Computed values

Ba₅N₂S₂ (C2/m, No. 12) by SevenNet-0+D3(BJ) (machine-learned potential) -> compression modulus 37 GPa
ZnHg₄S₃Se₂ (R3m, No. 160) by GGA-PBEsol -> compression modulus 59 GPa
Ga3AlSb3N (Pmm2) by HSE -> compression modulus 65 GPa
HfScSbO₆ (P312, No. 149) by SevenNet-0+D3(BJ) (machine-learned potential) -> compression modulus 152 GPa